Simulation summary

Hf4Ta2TlB8Bi (Imm2) / DFT (PBEsol) / mean surface energy of the equilibrium shape: 0.75 J/m² / share of the equilibrium shape on its main form of face: 80 % / flatness of the equilibrium shape: 7 / elongation of the equilibrium shape: 1.08 / sphericity of the equilibrium shape: 0.52 / formation energy of a 5 nm particle: -0.629 eV per atom
Sc6PbB10Bi (P3m1, #156) / r2SCAN+rVV10 / density: 5.74 g/cm³ / energy above competing phases: 84 meV/atom / cohesive energy: 6.00 eV/atom / states at Fermi level: 0.38 per eV per atom